formula	case	theory	remark	result
a-Al2O3-coated a-InGaZnO4	Al atom (bonded to 3 O at 1.72 to 1.87 Å and 1 N at 1.82 Å; bonded to the added N; 2.0 Å into the amorphous Al2O3 from the interface) at an O vacancy with added N (charge -1; 1.8 Å into the amorphous Al2O3 from the interface) in a stack	r²SCAN ΔSCF on HSE06 geometries	atoms' shifts narrowly missed their lab check; one small model of the interface; the frozen core made Al's shifts 12% off in test molecules	aluminum 2p binding energy minus its average over the interior of the amorphous Al2O3 lacking the defect -1.23 eV
Al2O3 on 4H-SiC(0001)	Al atom (bonded to 5 O at 1.84 to 1.98 Å; 3.0 Å from the defect's centre; 1.7 Å into the amorphous Al2O3 from the interface at the Si face (0001) of 4H-SiC) at interstitial H (charge +1; 1.2 Å into the amorphous Al2O3 from the interface at the Si face (0001) of 4H-SiC) in a stack	PBEsol ΔSCF on HSE06 geometries	atoms' shifts narrowly missed their lab check; one small model of the interface; the frozen core made Al's shifts 12% off in test molecules	Al 2p binding energy shift with respect to the same atom without the defect 0.18 eV; Al 2p binding-energy shift excluding final-state screening, vs. the same atom with no defect 0.19 eV; core-hole screening contribution to the Al 2p shift with respect to the same atom in the absence of the defect -0.01 eV
a-HfO2-coated a-Al2O3	Al atom (bonded to 3 O at 1.78 to 1.80 Å and 1 Al at 2.70 Å; 1.5 Å from the defect's centre; 5.6 Å into the amorphous Al2O3 from the interface) at an O vacancy (charge 0; 4.2 Å into the amorphous Al2O3 from the interface) in a stack	PBEsol ΔSCF on HSE06 geometries	atoms' shifts narrowly missed their lab check; one small model of the interface; the frozen core made Al's shifts 12% off in test molecules	aluminum 2p binding energy minus its average over the interior of the amorphous Al2O3 lacking the defect -0.98 eV; Al 2p ΔBE (initial-state part, ref. mean BE inside a-Al2O3 without the defect) -0.43 eV; final-state contribution to the Al 2p core-level shift relative to the mean line inside defect-free amorphous Al2O3 -0.55 eV